First-principles data

crystal & space group & functional & D(E_F) [per eV per atom] \\
\hline
Ti₆P₂O & C2/m & r2SCAN & 0.57 \\
MnPd₄Ag & C2/m & r2SCAN & 0.50 \\
Y2Pt3CuGe4 & P-4m2 & r2SCAN & 0.42 \\
Ni₂FeSi & P4/mmm & r2SCAN & 0.35 \\
CrRh8Pt2 & C2/m & r2SCAN & 1.09 \\
Sr₂Pd₄AuAs₃ & P4̄m2 & r2SCAN & 0.43 \\
IrPt₂Cu & R3̄m & r2SCAN & 0.99 \\
Pd4InBi & C2/m & r2SCAN & 0.41 \\
Nb₆FeRh & I4/mmm & r2SCAN & 0.83 \\
Ba₈AgAu₅ & I4̄ & r2SCAN & 0.96 \\
Sc₆P₂N & P2₁/c & r2SCAN & 0.68 \\
BaPd₂SnSe₄ & I4̄2m & r2SCAN+rVV10 & 0.19 \\
HoPdTl & P6̄2m & r2SCAN & 0.75 \\
Ca₅Ag₂Au & I4/mcm & r2SCAN & 0.64 \\
CeAcVN4 & Cmcm & r2SCAN & 0.066 \\
CsCd4Sb3 & P4/mmm & r2SCAN+rVV10 & 0.070 \\